[HSE06 on r2SCAN geometries] melt-quenched amorphous InGaZnO4 (quench rate 270 K/ps), O atom (bonded to 3 In and 1 Ga; 2.65 Å from the defect) at an O vacancy holding one H (charge -1; as H on metal; the missing O was bonded to 1 In, 1 Ga and 1 Zn; nearest metals Zn at 1.6 Å, In at 2.0 Å, Ga at 2.5 Å, Zn at 3.1 Å and Zn at 3.5 Å) (remark: such values missed their lab check; a learned potential made the glass; it may ionize in a larger cell; metals trap two of the electrons, and in HSE06 such forms are almost never as stable as charge +1; includes a lasting rearrangement of the glass): quadrupole coupling C_Q of ¹⁷O = -2.96 MHz